crystal & space group & method & remark & ΔH$_{mix}$ relative to Sc$_{2}$GaAlN$_{4}$ (Cm) and Sc$_{2}$GaBN$_{4}$ (Cm) [meV/atom] \\
\hline
Sc4Ga2AlBN8 & P1 & PBEsol & doubtful: the cell and its end members may not have kept one structure & 47.15 \\